DFT results

Task: estimate the r²SCAN result for Pd₃Lu (space group Pm3̄m, #221).
Answer: plasma energy ħω_p (r2SCAN) 4.95 eV, r2SCAN resistivity of a square wire of width 8 nm at 300 K 19.8 μΩ-cm, phonon-limited resistivity at 77 K from the Ziman formula (r2SCAN) 1.63 μΩ-cm, r2SCAN relative temperature coefficient of the electron-phonon resistivity, d(ln ρ)/dT, at 300 K 0.35 % per K, electron mean free time in the Drude model at 300 K 23.0 fs and resistivity ratio of the least conductive to the most conductive direction at the r2SCAN level 1

Task: estimate the linear response in r²SCAN result for Nb7Se2 (space group I4/mmm).
Answer: electron-phonon coupling parameter λel-ph 0.76

Task: estimate the r²SCAN result for cubic ZrMgF₆.
Answer: electronic part of the relative permittivity (εel) 1.95, lowest zone-centre optical mode frequency -15 cm^-1 and maximum phonon frequency ω_max at Γ (with NAC) 664 cm^-1

Q: What does HSE06 give for AgLaBaBr₆ (space group P6̄, #174)?
A: The calculated smallest direct gap is 4.42 eV.

Task: estimate the HSE06 result for NaGeTaO5 (space group C2/c).
Answer: calculated E_gap 5.23 eV

Task: estimate the r²SCAN result for RbHTe (space group P3̄m1, #164).
Answer: density 3.28 g/cm³ and energy of cohesion 2.40 eV per atom

Q: What does r²SCAN give for Li₂B (space group Cmcm, #63)?
A: The density is 1.00 g/cm³, the formation energy ΔEcp relative to the most competing phases is 38 meV per atom, the energy of cohesion is 3.24 eV per atom and the N(EF) is 0.27 per eV per atom.

Q: What does r²SCAN give for SrNF (space group C2/m, #12)?
A: The density is 4.25 g/cm³, the formation energy ΔEcp relative to the most competing phases is 49 meV per atom, the energy of cohesion is 4.87 eV per atom and the N(EF) is 0.25 per eV per atom.

Task: estimate the r²SCAN result for CaBa₂F₆ (space group I4/mmm, #139).
Answer: ΔHf -4.15 eV per atom

Q: What does r²SCAN give for Hg₂Sb₃Cl (space group C2/c, #15)?
A: The electronic part of the relative permittivity (εel) is 12.60.

Q: What does optB86b-vdW give for Cd₅Se₄I₂ (space group Pm, #6)?
A: The V/N is 31.7 Å^3/atom.

Task: estimate the r²SCAN+rVV10 result for Bi₂NaK (space group P4/mmm, #123).
Answer: width of the photon-energy range with indefinite permittivity 2.38 eV, C*ab 3, L* 88, a* -2, CIELAB b* 3 and plasma energy (minimum over polarisation directions) 2.34 eV

Task: estimate the r²SCAN+rVV10 result for VO₄Cl (space group P1, #1).
Answer: ΔHf -1.34 eV per atom

Task: estimate the r²SCAN+rVV10 result for Li5Al6H2F2 (space group P-3m1).
Answer: density 2.23 g/cm³, formation energy ΔEcp relative to the most competing phases 41 meV per atom, energy of cohesion 3.43 eV per atom and N(EF) 0.18 per eV per atom

Task: estimate the r²SCAN result for LaN₉ (space group P1̄, #2).
Answer: total magnetic moment per atom 0.00 μB/atom

Task: estimate the r²SCAN+rVV10 result for ZrLiNSe (space group Pmmn, #59).
Answer: V/N 17.2 Å^3/atom

Task: estimate the an independent-particle absorption spectrum (r²SCAN+rVV10, shifted to HSE06's gap) result for NbTaTe₂I₂ (space group Cm, #8) (gap: HSE06, wavelength: 1064, thickness: 500) (remark: on HSE06's gap).
Answer: n(1064 nm) 5.15 and birefringence (λ = 1064 nm) 0.482

Q: What does HSE06 with spin-orbit coupling give for AlInBi₂Se₆ (space group R3m, #160)?
A: The Eg (HSE06+SOC) is 0.62 eV, the HSE06 spin splitting at the valence band maximum is 149 meV, the αR (VBM, HSE06) is 1.19 eV Å, the CBM spin splitting (HSE06) is 169 meV, the CBM Rashba splitting coefficient calculated with HSE06 is 1.85 eV Å and the Eg^dir − Eg (HSE06+SOC) is 0.02 eV.

Q: What does r²SCAN give for ScCuS₂ (space group Pnma, #62)?
A: The electronic part of the relative permittivity (εel) is 8.98.

Q: What does r²SCAN give for Al₃Co₈B₆ (space group Cmmm, #65)?
A: The max. atomic moment is 0.81 Bohr magnetons, the magnetization is 0.00 T, the absolute value of the spin polarization at EF is 0.0 % and the energy by which FM order is favored over the best competing order is -15 meV per magnetic atom.

Q: What does r²SCAN give for alpha-Cr₂BaO₇?
A: The εs is 8.6.

Q: What does linear response in r²SCAN give for Ti2InH2 (space group I4/mmm)?
A: The electron-phonon coupling parameter λel-ph is 0.34.

Q: What does r²SCAN give for Li2BeH4 (space group Fd-3m)?
A: The density is 0.87 g/cm³, the formation energy ΔEcp relative to the most competing phases is 81 meV per atom and the energy of cohesion is 2.60 eV per atom.

Q: What does r²SCAN give for RaSr (space group Pm-3m)?
A: The calculated E_gap is 0.00 eV.

Q: What does r²SCAN give for monticellite (MgCaSiO₄)?
A: The total magnetic moment per atom is 0.00 μB/atom.

Task: estimate the r²SCAN result for BiMn₂BaSb (space group Cmcm, #63).
Answer: density 6.60 g/cm³, formation energy ΔEcp relative to the most competing phases 2 meV per atom and energy of cohesion 3.31 eV per atom

Q: What does r²SCAN+rVV10 give for Sn₂SiS₄ (space group C2/c, #15)?
A: The density is 3.59 g/cm³, the formation energy ΔEcp relative to the most competing phases is 52 meV per atom and the energy of cohesion is 4.01 eV per atom.
Experiment gives Sn2SiS4 (monoclinic, P21/c) a density of 3.869 g/cm³ (X-ray density).

Task: estimate the r²SCAN result for Ga₃V (space group I4/mmm, #139).
Answer: V/N 14.4 Å^3/atom

Q: What does PBEsol give for HfBH (space group R3̄m, #166)?
A: The total magnetic moment per atom is 0.00 μB/atom.

Q: What does HSE06 give for TlSbF₆ (space group R3̄m, #166)?
A: The calculated smallest direct gap is 5.66 eV.

Task: estimate the r²SCAN result for CuPt₂Li (space group R3̄m, #166).
Answer: phonon contribution to the resistivity at T = 300 K along the best-conducting axis 3.46 μΩ-cm, electrical resistivity anisotropy ratio (max/min) 4.80, phonon-limited resistivity at 77 K from the Ziman formula (r2SCAN) 0.79 μΩ-cm, r2SCAN relative temperature coefficient of the electron-phonon resistivity, d(ln ρ)/dT, at 300 K 0.359 % per K, Drude relaxation time at 300 K (r2SCAN) 22.5 fs and plasma energy ħω_p (r2SCAN) 6.79 eV

Q: What does r²SCAN give for Pt₉Ba₂B₆ (space group P6/mmm, #191)?
A: The density is 12.99 g/cm³, the formation energy ΔEcp relative to the most competing phases is 82 meV per atom, the energy of cohesion is 5.93 eV per atom and the N(EF) is 0.22 per eV per atom.